SrPdGa2Ge (Imm2) by r2SCAN -> ρλ product along the least favorable axis 18.4 ×10⁻¹⁶ Ω m²